Simulation summary

* monoclinic Sr<sub>2</sub>MoAgO<sub>6</sub> [C2/m]: r2SCAN mean separation ⟨d⟩ between strontium and its 5 closest neighbors 2.547 angstrom
* orthorhombic ordered Ba<sub>0.5</sub>Sr<sub>0.5</sub>Sn<sub>2</sub>O<sub>3</sub> [Amm2]: HSE06 mean separation ⟨d⟩ between strontium and its 5 closest neighbors 2.554 angstrom